{"formula": "antipolar orthorhombic (Pbca) Hf0.5Zr0.5O2 with Mn on 9.38% of the cation sites and compensating vacancies on 4.69% of the O sites", "case": "stress-free, one quasi-random Zr15Hf14Mn3O61 cell", "xc": "r2SCAN+rVV10", "mean q_B(Mn) [e]": 1.52, "mean q_B(Hf) [e]": 2.72, "mean q_B(Zr) [e]": 2.68, "mean q_B(O) [e]": -1.36}
{"formula": "vacancy-compensated Mn-doped ZrO2 in the antipolar Pbca structure, 9.38% Mn on cation sites, 4.69% V_O on O sites", "case": "fully relaxed, single Zr29Mn3O61 SQS", "xc": "r2SCAN+rVV10", "mean q_B(Mn) [e]": 1.53, "mean q_B(Zr) [e]": 2.68, "mean q_B(O) [e]": -1.35}